According to DFT (PBEsol), Co2Cu4Al in C2/m (-3% biaxial strain in the (001) plane) has a distance from cobalt to the furthest atom in its first coordination sphere of 2.824 Å and a lattice strain Δd/d0 of the (001) planes of 3.311 %.
At the HSE06 hybrid DFT level, PbCdK₂ in Cmcm shows a calculated Eg^dir of 0.451 eV.